First-principles data

We ran DD-RSH-CAM with spin-orbit coupling on Mg4HgS5 (I-4) and found that its calculated DD-RSH-CAM direct–fundamental gap difference E_g,dir − E_g is 0.00 eV.

We ran r2SCAN, against HSE06's band edges on a V_{Mg} center in γ-magnesium orthogermanate and found that its distance of the deepest charge transition level from the closer band edge is 2.45 eV.

We ran GGA-PBEsol on ZrTiSi2 (Pmn21) and found that its shear modulus is 101 GPa and its E-modulus is 249 GPa.

We ran r²SCAN on TiVAl2 (P4/mmm) and found that its density ρ is 4.12 g/cc, its formation energy ΔE_cp relative to the most competing phases is 28 meV atom⁻¹, its E_coh per atom is 4.51 eV atom⁻¹ and its N(E_F) is 0.49 per eV per atom.

When thallous selenate (Pnma) (gap: G0W0, wavelength: 589, thickness: 500) is calculated with an independent-particle absorption spectrum (r2SCAN+rVV10, shifted to G0W0's gap), the calculated blueshift of the optical absorption onset from the electronic band gap is 0.01 eV, the optical constant n at 589 nm is 1.98 and the birefringence at a wavelength of 589 nm is 0.034. When Tl2SeO4 (Pnma) is measured, the refractive index is 1.9592 (at 589 nm, middle principal value).

We ran r²SCAN on a neutral V_{Tb} center in Tb2Ir2Be (C2/c) (remark: 4f moments left out) and found that its vacancy-induced change in total magnetic moment is 0.00 μB.

When Sc4HfN4 (Cm) is calculated with r²SCAN, the heat of formation is -1.9 eV atom⁻¹.

We ran r²SCAN on ScHf (Pmma) and found that its magnetic moment per atom is 0.0 μ_B/atom.

We ran r²SCAN on Eu3Ag2 (P4/mbm) and found that its K_0 is 31 GPa.

When a (100) slab of sodium tellurate(IV) (P21/c) is calculated with r²SCAN, the E_vac − E_VBM is 5.0 eV.

We ran RPBE on the (110) surface of Pd5Ge2 (C2/c) and found that its specific surface energy is 0.9 J m-2.

When Nb5Si2As (I4/mcm) is calculated with r²SCAN, the heat of formation is -0.7 eV atom⁻¹.

When potassium metatitanate (Cmcm) is calculated with r²SCAN, the electron polaron level depth (E_CBM − ε_pol) is 1.58 eV, the self-trapping energy E_ST for electrons is 0.59 eV and the self-trapping energy E_ST of an electron polaron on a metal or metalloid atom is 0.59 eV.

When Cu2ZnSiSeS3 (Cm) is calculated with r²SCAN, the density ρ is 4.41 g/cc, the formation energy ΔE_cp relative to the most competing phases is 10 meV atom⁻¹ and the E_coh per atom is 3.78 eV atom⁻¹.

When a Ho3Cu7Si4(100) slab (C2/m) is calculated with r²SCAN, the specific surface energy is 1.6 J m-2.

When tricalcium divanadate (C2/m) is calculated with HSE, the calculated direct gap E_g^dir is 5.25 eV. As measured, Ca3V2O8 (R3c) has an optical gap of 3.5 eV (fundamental absorption boundary, optical absorption).